First-principles data

Task: estimate the HSE06@PBE result for Cd2SnGeO6 (space group R3).
Answer: calculated electronic band gap 2.50 eV